Computed values

When the reaction Al-O + NH3 → Al-NH2 + H-O of one molecule with one Al-O bond in Al₂O₃ glass (one representative bond of length 1.91 Å between the attacked Al (bound to 5 O) and the departing O (bound to 4 Al, at 91°, 92° and 156° to the bond)) is calculated with rev-vdW-DF2 on r2SCAN+rVV10 geometries (remark: not checked against measurements; a learned potential made the glass; other bonds change too; the search is unsure in glasses with a metal; the starting state may be no true minimum), the energy of the molecule beside the bond before it reacts (relative to the free gas and the empty glass) is 0.98 eV.
When the reaction Hf(Me2amd)* + 3 Cl* → Hf vacancy + HfCl3(Me2amd)(g) (Me2amd = N,N'-dimethylacetamidinate) at a top Hf atom (originally bonded to 4 O and 3 Cl) on chlorinated (1̄11)-oriented slab of monoclinic HfO₂ with 9.2 × 10¹⁴ chlorine atoms per cm² (cell area 1.31 nm²) is calculated with HSE06-D3(BJ)//r2SCAN+rVV10 (remark: not checked against measurements; includes the strain of a crowded layer; may include a rearrangement of the surface), the desorption energy of the etch product is 2.52 eV.
When the reaction SiCl3N(C(CH3)(NCH(CH3)2))(CH(CH3)2)* → SiCl2N(C(CH3)(NCH(CH3)2))(CH(CH3)2)* + Cl* on Co/Si-terminated CoSi(100) is calculated with harmonic transition-state theory on optB88-vdW//rev-vdW-DF2 (remark: the same calculation in rev-vdW-DF2 missed its lab check on barriers), the log10 of the backward rate constant in s⁻¹ (300 °C, per site at unit coverages) is -5.5 and the log10 of the reaction probability per collision from the gas (300 °C) is -1.2.
We ran rev-vdW-DF2//r2SCAN+rVV10 on the ligand transfer F* + Al(CH3)3 → CH3* + AlF(CH3)2, which hands CH3 to a top In atom (originally bonded to 3 O and 3 F) on fluorine-terminated bixbyite-type In₂O₃(111) with a F surface density of 3.4 nm⁻² (cell area 1.78 nm²) (remark: r2SCAN+rVV10 missed its lab check on barriers; a higher saddle may lie on the way) and found that its activation barrier (from the adsorbed state) is 0.98 eV, its transition-state energy (relative to the separated reactants) is -0.36 eV, its reverse barrier (from the adsorbed products) is 1.92 eV and its overall barrier (largest rise from any state to a later one, desorption included) is 2.07 eV.
When interstitial Cu in GeAsSe (Pnna) is calculated with DD-RSH-CAM, the distance from the Cu atom to its nearest neighbour, Se (charge +1) is 2.42 Å and the distance from the Cu atom to its nearest neighbour, Se (charge -1) is 2.41 Å.
When nickel monosilicide (NiSi) (No. 62) is calculated with r²SCAN (remark: not checked against measurements), the bulk ballistic conductance per area at 300 K (along [100]) is 0.647 ×10¹⁵ S/m².
We ran r2SCAN+rVV10 on HfO₂ in the tetragonal P42/nmc structure with In replacing 18.8% of the cations, charge-balanced by vacancies on 4.69% of the O sites (stress-free, Hf₂₆In₆O₆₁ SQS supercell, one configuration) (remark: not checked against measurements; the tetragonal cell is distorted, and is tetragonal only on average) and found that its mean optical permittivity is 4.66.
When TlCu2Te2 (I4/mmm) (r2SCAN structure) is calculated with HSE, the product ρλ of resistivity and mean free path (constant mean free path, along a) is 18.4 ×10⁻¹⁶ Ω m², the product ρλ of resistivity and mean free path (constant mean free path, along c) is 102 ×10⁻¹⁶ Ω m² and the product ρλ of resistivity and mean free path (constant mean free path, from the conductivity's mean over directions) is 25.4 ×10⁻¹⁶ Ω m².
We ran rev-vdW-DF2 on MoOF₂* → MoOF* + F* on Mo(111) and found that its Mo-F distance in the transition state (breaking bond) is 3.15 Å, its magnitude of the transition state's imaginary frequency (rigid slab) is 38 cm-1, its net Bader charge on the adsorbate in the transition state is -1.70 e and its zero-point correction to the forward barrier is -0.02 eV.
When the reactant complex of the gas-phase oxidative addition Rh(acac)(CO) + SiH2Cl2 → Rh(SiH2Cl)(acac)Cl(CO) (singlet; acac: acetylacetonate) is calculated with ωB97X-D3(BJ), the Si-Cl distance (bond that the reaction breaks) is 2.12 Å, the Si-Cl Mayer bond order (bond that the reaction breaks) is 0.92, the Rh-Si distance (bond that the reaction forms) is 3.36 Å, the Rh-Si Mayer bond order (bond that the reaction forms) is 0.00, the Rh-Cl distance (bond that the reaction forms) is 2.35 Å and the Rh-Cl Mayer bond order (bond that the reaction forms) is 0.49.
When amorphous Si₃N₄ with one added Rh atom (mean of per-cell minimum-energy sites) is calculated with r²SCAN (remark: not checked against measurements; a learned potential made the glass; the guest binds to a flaw of the glass in some cells; charge or spin leaves the guest in some cells; inside a band), the transition level above valence band (+3/+2) is -0.23 eV.
We ran rev-vdW-DF2 on the reaction Rh(CH2CHCCH2)(Cp)* → Rh(Cp)* + CH2CHCCH2* on Rh(111) (remark: this method missed its lab check) and found that its activation barrier from the adsorbed reactant is 0.11 eV.